Calculated properties

According to PW6B95-D3(BJ)//ωB97X-D3(BJ), the gas-phase ligand exchange Ni(acac)2 + Al(CH3)2Cl → Ni(acac)Cl + Al(acac)(CH3)2 (acac: acetylacetonate) (remark: not checked against measurements; a ground state's spin is unsure) has an enthalpy change from the isolated reactants to the transition state of step 2 of 2 on the S = 1 surface at 298 K of -93.1 kJ mol⁻¹.
At the PBE0-D3(BJ)//ωB97X-D3(BJ) level, the gas-phase protolysis Rh(hfac)(CO)2 + (CH3)2NNH2 → Rh(CH3N(CH3)NH)(CO)2 + Hhfac (Hhfac: hexafluoroacetylacetone (enol), hfac: hexafluoroacetylacetonate) (remark: the same calculation in ωB97M-V missed its lab check on activation energies; a lower saddle may exist; one step's saddle wasn't found in DFT) shows a relative enthalpy ΔH of the singlet TS in step 1 of 2 at 298 K (separated reactants as zero) of 42.7 kJ mol⁻¹.
At the PBE0-D3(BJ)//ωB97X-D3(BJ) level, the gas-phase protolysis Ti(NH2)CpCl2 + NH3 → Ti(NH2)2CpCl + HCl (remark: the same calculation in ωB97M-V missed its lab check on activation energies) shows a relative enthalpy ΔH of the singlet TS in step 2 of 2 at 298 K (separated reactants as zero) of 64.6 kJ mol⁻¹.
According to ωB97M-V//ωB97X-D3(BJ), the gas-phase ligand exchange RhCl3 + GeH4 → RhHCl2 + GeH3Cl (remark: not checked against measurements; a ground state's spin is unsure; a lower saddle may exist) has a relative enthalpy ΔH of the singlet TS in step 1 of 2 at 298 K (separated reactants as zero) of -35.7 kJ mol⁻¹.